Calculations on the (010) surface of BeS (Pc) with r2SCAN yield a surface energy per unit area of 0.59 J/m^2.
Calculations on a tetragonal Nb₂O₃Sr(001) slab (I4/mmm) with r2SCAN yield a surface energy per unit area of 0.83 J/m^2.